PBEsol run on tetragonal RuTi2 (P4/mmm, no. 123), neutral Ti monovacancy (13-fold site), 24-atom cell finished: DOS near E_F (about ±0.4 eV) = 0.802 states/eV per atom
r²SCAN run on PdAl (P213), Ag substituting for Pd, 1 in 16 finished: DOS near E_F (about ±0.4 eV) = 0.213 states/eV per atom
r²SCAN+SOC run on SrCu4As2 (P42/mnm), neutral Sr vacancy, 28-atom cell finished: DOS near E_F (about ±0.4 eV) = 0.291 states/eV per atom
vdW-DF3-opt1 run on Zr8In2C3N3 (P-3m1) finished: DOS near E_F (about ±0.4 eV) = 0.276 states/eV per atom
PBEsol run on Sn5Ge7 (Cm), Tl substituting for Sn (site 2 of 5), 1 in 10 finished: DOS near E_F (about ±0.4 eV) = 0.160 states/eV per atom
SOGGA11 run on Ag3SeF2 (Immm), neutral He interstitial, 30-atom cell finished: DOS near E_F (about ±0.4 eV) = 0.234 states/eV per atom
r²SCAN+rVV10 run on cubic As3Mg4 (I-43d, no. 220), neutral native Mg interstitial, 56-atom cell finished: DOS near E_F (about ±0.4 eV) = 0.281 states/eV per atom
r²SCAN run on tetragonal CaIn5Zn (P4/mmm, no. 123), Hg on the Zn site, 1 in 4 finished: DOS near E_F (about ±0.4 eV) = 0.388 states/eV per atom